RPBE run on a Si dangling bond (backed by one Ge, one O and one Si) near the interface of SiO2 on Si0.5Ge0.5(001) strained to Si, 0.7 Å into the Si0.5Ge0.5 from interface 2, total charge 0, reaction: Si-H + H′2 → Si-H′ + HH′ (remark: one path at one site in one model; the same calculation in HSE06 missed its lab check) finished: transition state (TS) energy with the non-interacting neutral passivated defect and H2 gas molecule as the reference = 2.50 eV